| crystal | symmetry | system | method | remark | result | observed |
|---|---|---|---|---|---|---|
| rhombohedral CdAl4 | R-3m, #166 | - | DFT (PBEsol) | - | volume 17.4 Å³ per atom | - |
| orthorhombic InGaAlAs3 | Imm2, #44 | (010) slab, 8.2 Å slab | DFT (r2SCAN) | - | computed smallest direct gap 1.527 eV | - |
| MnPt3 | - | slab model of the (111) surface, approximately 9 Å thick | DFT (PBE) | - | net magnetic moment 1.10 μB per atom | - |
| tetragonal PtPdSi | I-4m2, #119 | - | DFT (r2SCAN) | - | formation energy -0.72 eV per atom | - |
| gamma-CuCl | - | (110) slab, 17.3 Å slab | PET-MAD-S 1.6 (machine-learned potential) | doubtful: the cells may differ in a second way, such as a distortion that only some of them made, so their differences needn't come from the stated change | surface energy -0.13 J/m² | - |
| BaSr4Ta2Nb2O15 | P3m1 | - | SevenNet-l3i5+D3(BJ) (machine-learned potential) | doubtful: the cell and its end members may not have kept one structure | energy of mixing from Ba5Ta2Nb2O15 and Sr5Ta2Nb2O15 in the P-3m1 structure -1.154 meV/atom | - |
| monoclinic Ta2TiC3 | C2/m, #12 | (100) slab, 6.6 Å slab | DFT (PBEsol) | - | mean distance to the nearest neighbour 2.133 Å; distance between the film's outermost nuclei 4.491 Å; shortest distance between two atoms 2.071 Å | - |
| Nb | Im-3m | (110) surface, 9.4 Å film | DFT (PBE) | - | surface energy 2.07 J/m² | Nb (Im-3m): mean surface energy 2.1 J/m² (high temperature, near melting point) |
| ordered GaTe0.5Se0.5 | - | two-dimensional (2D) nanosheet | DFT (r2SCAN) | - | computed band gap 1.63 eV | - |
| WMo7N8 | Pmm2 | - | DFT (r2SCAN) | - | density of states within about 0.4 eV of the Fermi level 0.376 states/eV per atom | - |
| tetragonal RuPt4 | I4/mmm, #139 | neutral Pt on the Ru site, calculated in a cell of 25 atoms | DFT (PBE) | - | mean outward shift of the defect site's first shell of neighbours 0.033 Å; largest shift of a host atom 0.051 Å | - |
| monoclinic WMo2S6 | Cm, #8 | two-dimensional (2D) nanosheet, 1 ML | r2SCAN+D3(BJ) | - | ionization potential 6.08 eV | - |